First-principles data

The (001) surface of Sc₂CrC₂ in C2/m (thickness t = 22.0 Å) was studied in DFT (LDA), where its work function equals 3.42 eV.